{"formula": "monoclinic Sc₂ZrAg₆ intermetallic", "sg": "C2/m, no. 12", "xc": "DFT (r2SCAN)", "absolute value of the nuclear quadrupole coupling constant of zirconium [MHz]": 8.38, "highest NQR transition frequency for Zr [MHz]": 2.24}